Calculated properties

compound; symmetry; case; theory; remark; result
rutile SnO2; P42/mnm; vacancy of Sn, charge -1, spin 1/2, about C1 symmetry, nucleus: Sn with 6 O at 1.92 to 2.25 Å, 3.0 Å from the atom with the most spin; DD-PBE0 on HSE06 geometries; "the state is in doubt; the isotropic part lacks core polarization"; "a_iso(¹¹⁹Sn) 58.6 MHz; axial component b of the tin-119 hyperfine tensor (A∥ = A_iso + 2b) 2.16 MHz"
Nb adatom on a free-standing GaS monolayer containing a single top-layer S vacancy; -; -; rev-vdW-DF2 on r2SCAN+rVV10 geometries; "not checked against measurements; the atom pulls one of the sheet's from its place; a trap on the path costs more to leave; from below, a trap on the path costs more to leave; leaving the opening costs more"; "energy barrier for penetration through the sheet from above, measured from the landing site 1.45 eV; penetration barrier from below, relative to the landing site 1.18 eV"
gaseous AsCl2(OEt); -; -; PBE0-D3(BJ); -; "dipole moment of the molecule, μ 1.61 D; HOMO level -8.46 eV; computed ε_LUMO − ε_HOMO 7.07 eV; ZPE 192.7 kJ mol⁻¹; standard entropy S° at 298 K 390 J/(mol K); ω of the strongest IR band (harmonic) 1078 cm-1"
bare Mo(110); -; ordered monolayer of the phosphonic acid C6H7O3P (R-PO(OH)2 → RPO3H* + ½ H2, R = phenyl), 3.58 molecules per nm², 1 per cell; BEEF-vdW on rev-vdW-DF2 geometries; not checked against measurements; "monolayer formation energy per molecule from the uncoated substrate and the vapor (negative values favorable) -2.49 eV; work function of the bare surface 4.79 eV"
reaction [CH3][N]1[Si]2[N]([CH3])[C]12[CH3]* → cyclo[C(CH3)N(CH3)SiN(CH3)]* on Ir(111); -; -; rev-vdW-DF2; not checked against measurements; ΔE_r (each adsorbed species calculated separately) 0.40 eV
nitrogen–magnesium neutral-atom pair in isolation; -; head-on approach along the lowest potential curve found, at the stated c.m. energy; scalar-relativistic Hartree-Fock; not checked against measurements; "distance of closest approach at 1 eV 1.710 Å; distance of closest approach at 3 eV 1.506 Å; distance of closest approach at 10 eV 1.261 Å; distance of closest approach at 30 eV 0.962 Å; distance of closest approach at 100 eV 0.664 Å; distance of closest approach at 300 eV 0.4659 Å"
α-quartz SiO2; P3221; interstitial O next to interstitial O, in its lowest form at each charge; DD-r2SCAN; "the supercell may bias an open shell's anisotropy; not checked against measurements"; "lowest principal elastic dipole moment at charge -1 and E_F = E_v (positive sign: defect expands the lattice) 6.5 eV; intermediate principal value of the elastic dipole tensor (positive = expansive) for charge state -1, Fermi level at the VBM 8.2 eV; largest principal elastic dipole component, q = -1, Fermi level referenced to and set at the VBM (positive sign for lattice dilation) 13.5 eV"
amorphous In-Ga-Zn oxide (In:Ga:Zn = 3:1:2); -; "In atom (bonded to 6 O; 2.77 Å from the defect) at interstitial H (charge -1; as a hydroxyl; nearest metals In at 2.3 Å, In at 2.4 Å, In at 2.4 Å, In at 2.8 Å and In at 2.9 Å)"; LAK on r2SCAN geometries; "such values missed their lab check, which had only other elements; a learned potential made the glass; it may ionize in a larger cell; metals trap two of the electrons, and in HSE06 such forms are almost never as stable as charge +1"; indium-115 quadrupolar coupling C_Q -166 MHz
hexagonal Sr-Ni-Al compound SrNi₂Al₉; P6/mmm, no. 191; at the r2SCAN equilibrium geometry; LAK + Boltzmann transport with a constant mean free path; "the same calculation in r2SCAN missed its lab check; the mean Hall coefficient's sign depends on the scattering that is assumed"; "low-field ordinary Hall constant at 295 K for a field applied along the a direction (positive if hole-like) -1.52 ×10⁻¹⁰ m³/C; normal Hall coefficient at 295 K in a weak magnetic field parallel to c (negative for n-type conduction) -1.89 ×10⁻¹⁰ m³/C; 295 K ordinary Hall coeff. (low field, avg. over directions, − for electrons, + for holes) -1.64 ×10⁻¹⁰ m³/C"
W(110) with 0.9 Br per nm² on its terrace; -; etch step *WBr2 + *Br → WBr3(g) (the W is an adatom, and takes Br from the terrace), 1.13 nm² cell; r2SCAN+rVV10; "not checked against measurements; the open-shell product is less sure"; "net reaction energy after product desorption 7.13 eV; product desorption energy 5.97 eV"
the fourth intermediate in the aqueous cleavage of the Si-O bond of Si(NH2)3-OSiH3 (a cluster model of silicon oxynitride) by HF with H3O⁺; -; "3 further explicit waters, etchant at 1 mol/L, its parts already together, associative path; at this point: adduct"; B3LYP-D4/C-PCM; -; "Si–O distance to the leaving group 1.734 Å; silicon–fluorine distance in the new bond 1.731 Å; angle subtended at the central atom by the added group and the leaving group 91 °"
Ru; P63/mmc; jump of one solute Hf atom into a neighboring Ru vacancy, 2.64 Å jump with fractional vector 0.33, 0.67, 0.5; r²SCAN; not checked against measurements; energy barrier E_b 0.64 eV
the gas-phase dissociative electron attachment e⁻ + C2F5CH2OH → CF3CF2CHOH + H⁻; -; parent molecule: 2,2,3,3,3-pentafluoro-1-propanol; ωB97M-V//ωB97X-D3(BJ); not checked against measurements; 0 K thermochemical limit for the reaction 3.23 eV
monoclinic HfO2; P21/c; interstitial Ni, charge +2, no free-carrier scattering, averaged over directions; r2SCAN + T-matrix and Boltzmann transport; "this method missed its lab check on dopants that give free carriers; the defect's scattering is probably a little low; the host's anharmonic force constants fit less well than usual"; "lattice contribution to the thermal conductivity at 300 K with 1 × 10¹⁷ defects per cm³ 13.0 W/m-K; k_L (300 K, defect conc. 1e18 cm⁻³) 13.0 W/m-K; lattice thermal conductivity κ_l (300 K, 1e19 defects/cm³) 12.8 W/m-K; k_ph (300 K, defect conc. 1e20 cm⁻³) 11.2 W/m-K; phonon thermal conductivity at 300 K and a defect density of 1 × 10²¹ cm⁻³ 6.54 W/m-K"
AlH(CH₃)₂I on Al-terminated Al₃Ti(110); -; -; r2SCAN+rVV10//rev-vdW-DF2; "the same calculation in rev-vdW-DF2 missed its lab check; a bond is so stretched that an adsorbate may be little more than its pieces; some starts fell apart, so it may be short-lived"; energy of formation from Al(s), CH₄(g), HI(g) and H₂(g) -1.33 eV
an isolated pair of neutral Be and Zr atoms; -; lowest electronic state found, spin-unrestricted; scalar-relativistic MP2; unlike r2SCAN's; "excess of α over β electrons at an interatomic distance of 0.1 Å 2; excess of α over β electrons at an interatomic distance of 0.2 Å 2; excess of α over β electrons at an interatomic distance of 0.4 Å 0.00; excess of α over β electrons at an interatomic distance of 1.8 Å 0.00; excess of α over β electrons at an interatomic distance of 2 Å 2"